First-principles data

| Crystal | Symmetry | Theory | K0 [GPa] |
|---|---|---|---|
| trigonal ordered Rb0.5K0.5AgSe | P-3m1 | DFT-PBEsol | 32 |